Formula & Space group & Case & Method & Result \\
\hline
IrPdPt & P4/nmm & - & r2SCAN+rVV10, from the optical spectrum & Drude plasma frequency 6.32 eV \\
Cs$_2$ZnPb & Cmcm, #63 & (100) facet & r²SCAN & E$_{vac}$ − E$_{VBM}$ 1.5 eV \\
Sr$_6$AuAl$_7$O$_{16}$ & I$\bar{4}$2d, #122 & - & r²SCAN & mass density 4.09 g cm⁻³; energy relative to the most stable decomposition products 8 meV per atom; atomization energy per atom 5.98 eV/atom \\
LiBa$_4$Ge$_2$ON$_5$ & P$\bar{1}$, #2 & - & r²SCAN & bulk modulus K 70 GPa \\